DFT results

compound  space group  method  remark  total energy with respect to the Fmm2-ordered phase [meV per atom]
ordered TlGaSe₀.₅Te₁.₅  Cmmm  DFT-PBEsol  -  -0.280
ordered In₀.₅Al₀.₅As₀.₇₅P₀.₂₅  Amm2  DFT (r2SCAN)  -  2.701
C1 N3 Nb4  P6̄m2  MACE-MPA-0 (machine-learned potential)  -  -16.49
ordered Na₂MgSe₀.₅S₁.₅  Pmm2  DFT-PBEsol  -  0.878
ordered Ga₀.₅Al₀.₅Sb₀.₇₅As₀.₂₅  Pm  DFT (LDA)  doubtful: it includes the strain energy of another functional's geometry  -0.592
C3 N1 Nb4  P6̄m2  LAK  doubtful: it includes the strain energy of another functional's geometry  -0.527
ordered In₀.₂₅Ga₀.₂₅Al₀.₅As₀.₅Sb₀.₅  Pm  DFT-PBE  -  4.413